formula & symmetry & method & average volume per atom [Å³/atom] \\
\hline
TiVInC & P6₃mc & DFT (PBEsol) & 13.8 \\